When AlBr<sub>3</sub> on Al-terminated Al<sub>3</sub>Ta(110) is calculated with rev-vdW-DF2 (remark: this method missed its lab check), the adsorption energy (negative if bound) is -2.43 eV and the formation energy (against Al(s), HBr(g) and H2(g)) is -5.43 eV.
When CH<sub>3</sub>OH adsorbed on Si-terminated MnP-type RhSi(011) (axes b < a < c) is calculated with RPBE//rev-vdW-DF2 (remark: the same calculation in rev-vdW-DF2 missed its lab check), the adsorption energy (negative if bound) is -0.32 eV and the formation energy (against CH4(g), H2O(g) and H2(g)) is 0.97 eV.
We ran RPA+rSE@PBEsol//r²SCAN+rVV10 on AlCl3/a-InGaZnO4 with 6.9 surface OH groups per nm² (not dissociated, surface concentration 0.86E14 cm-2) (remark: not checked against measurements; one small patch, and a learned potential made the glass; counts from the monomer, though the vapour can be largely dimers; the surface is metastable, as it has a lower form; a bond of the surface opens) and found that its adsorption energy (negative if bound) is -2.85 eV.
When EtSH adsorbed on hydroxylated monoclinic HfO2(-111), with 2.3 terminal OH and 2.3 bridging OH per nm² (not dissociated, surface concentration 0.76E14 cm-2) is calculated with ωB97M-V//r²SCAN+rVV10 (remark: not checked against measurements), the adsorption energy (negative if bound) is -1.10 eV.
When Co(acac)3 adsorbed on Co/Si-terminated CoSi(100) (acac: acetylacetonate) is calculated with rev-vdW-DF2 (remark: this method missed its lab check), the adsorption energy (negative if bound) is -2.16 eV and the formation energy (against Co(s), CH4(g), H2O(g) and H2(g)) is 13.80 eV.
When H<sub>2</sub>S on clean Co(0001) (not dissociated, surface concentration 1.19E14 cm-2) is calculated with RPBE (remark: the same calculation in r2SCAN+rVV10 missed its lab check; at best metastable, as a reacted form is lower in r2SCAN+rVV10), the adsorption energy (negative if bound) is -0.18 eV.
We ran RPBE-D3//r²SCAN+rVV10 on O<sub>2</sub> on a Si<sub>0.5</sub>Ge<sub>0.5</sub>(100) slab with Si-bound OH and Ge-bound H on each dimer, on alternating sides of the row (not dissociated, surface concentration 0.82E14 cm-2) (remark: not checked against measurements; the gap nearly closes, so it's sensitive to the cell and method; one random arrangement of the alloy; at best metastable, as a reacted form is lower in r2SCAN+rVV10; a bond of the surface opens) and found that its adsorption energy (negative if bound) is -0.36 eV.
We ran rev-vdW-DF2//r²SCAN+rVV10 on Ru(EtCp)2 adsorbed on hydroxylated wurtzite ZnO(10-10), with 3.0 terminal OH, 3.0 bridging OH and 3.0 H2O per nm² (not dissociated, surface concentration 0.75E14 cm-2) (remark: not checked against measurements) and found that its adsorption energy (negative if bound) is -0.75 eV.